compound & space group & case & theory & remark & result \\
\hline
Fe2ZrBa3O9 & P-3m1, #164 & - & GAM & doubtful: it includes the strain energy of another functional's geometry & formation energy -1.96 eV per atom \\
Li2KSb & - & film, in (010) orientation,, about 14 Å thick (on the ordered crystal's own axes), with In for the outermost Li & HISS+SOC & - & theoretical band gap 1.09 eV \\
GaZnMn4C2 & P-6m2, #187 & neutral gallium vacancy defect, 32-atom cell & r²SCAN & - & density of states within about 0.4 eV of the Fermi level 0.424 states/eV per atom; spin polarisation near the Fermi level -29.07 %; net spin moment of the cell 38.98 μB; largest spin moment on one atom 2.585 μB \\
MoPt2 & Immm & (100) surface, 6.9 Å film & MEAM (force field) & - & surface energy 2.54 J/m² \\
SnAlZn2Ba & I4mm, #107 & (100) facet, 11.5 Å film & PET-MAD-S 1.6 (machine-learned potential) & - & surface energy 0.78 J/m² \\
Hf4ZrFe5 & P4/mmm & (101) surface, 9.1 Å film & MACE-MPA-0 (machine-learned potential) & - & surface energy 2.42 J/m² \\
Pt9MnSc2 & P4/mmm, #123 & neutral interstitial hydrogen, 24-atom cell & r²SCAN & - & density of states within about 0.4 eV of the Fermi level 0.617 states/eV per atom; spin polarisation near the Fermi level 10.79 %; net spin moment of the cell 9.45 μB; largest spin moment on one atom 4.205 μB \\
Al2AuTi3 & P4/mmm, #123 & neutral titanium on the gold site, 24-atom cell, from the pure elements & HSE & doubtful: it includes the strain energy of another functional's geometry & formation energy 1.05 eV \\
Bi2InPd7Te2 & I4/mmm, #139 & neutral indium on the tellurium site, 24-atom cell, from the pure elements & BEEF-vdW & doubtful: it includes the strain energy of another functional's geometry & formation energy -0.07 eV \\
Sn4Te5 & P-3m1 & S substituting for Te (site 1 of 3), 5% S & r²SCAN+rVV10 & - & lattice constant a 4.326 Å; lattice constant c 17.45 Å; mean distance from the doped site to its 6 nearest neighbours 2.989 Å; change in volume per atom -1.340 % \\
Ru3Nb2Ti & P4/mmm, #123 & - & HSE & - & density of states within about 0.4 eV of the Fermi level 0.726 states/eV per atom \\
GaAu2Zr & Fm-3m, #225 & (110) facet, 9.3 Å film & PBEsol+SOC & - & work function 4.75 eV \\
Ag3Sc3Te2Se4 & C2/m, #12 & - & LAK & doubtful: it includes the strain energy of another functional's geometry & formation energy -1.09 eV per atom \\
MoNbSe2Te2 & Cm, #8 & 2D sheet, 2 layers & rev-vdW-DF2 & doubtful & work function 5.12 eV \\
Pt9MnZr2 & P4/mmm, #123 & neutral interstitial nitrogen, 24-atom cell & GGA-PBEsol & - & density of states within about 0.4 eV of the Fermi level 0.439 states/eV per atom; spin polarisation near the Fermi level 2.07 %; net spin moment of the cell 8.636 μB \\
Ni3Co3GeSi5 & Pmm2, #25 & - & GGA-PBEsol & - & magnetic moment 0.11 μB per atom \\
SnGeBi2Se5 & Cm & (010) surface, 8.7 Å film & SCAN+rVV10 & - & electron affinity 4.47 eV \\
In3Ag & P-6m2, #187 & (11-20) facet, 6.5 Å film & r²SCAN & doubtful: the cells may differ in a second way, such as a distortion that only some of them made, so their differences needn't come from the stated change & work function 4.08 eV \\
VHf2C3 & I4/mmm, #139 & - & SevenNet-0 (machine-learned potential) & - & bulk modulus 266 GPa \\
Al5PdRh4 & P4/mmm, #123 & neutral rhodium vacancy defect (site 1 of 2), 40-atom cell, from the pure elements & GGA-PBEsol & - & formation energy 2.26 eV \\
Hf4TaNb3N8 & Pm & neutral Ta-on-Nb antisite (site 1 of 3), 32-atom cell & GGA-PBEsol & - & density of states within about 0.4 eV of the Fermi level 0.272 states/eV per atom \\
In5PdY3 & P31m, #157 & neutral indium vacancy defect (12-fold site), 27-atom cell, from the pure elements & HSE & doubtful: it includes the strain energy of another functional's geometry & formation energy 1.84 eV \\
NiV5 & Cmmm, #65 & - & PBEsol+DMFT & - & largest lasting moment of a d shell in the paramagnet 0.344 μB; largest instantaneous moment of a d shell 1.942 μB; mass enhancement of the quasiparticles 1.335 \\
VTiSc2O6 & R3, #146 & - & PET-OMat-S+D3(BJ) (machine-learned potential) & not the ground state & elastic constant C44 89.55 GPa; Poisson's ratio (Hill average) 0.304 \\